With harmonic phonons in HSE06 (as a correction to r2SCAN's), we obtain for orthorhombic B1 O4 Sc1 Sr1 (Pnma) (element: Sr) a HSE06-calculated single-axis √⟨u²⟩ of Sr at T = 0 K of 0.0388 Å and a HSE06-calculated single-axis √⟨u²⟩ of Sr at T = 298 K of 0.078 Å.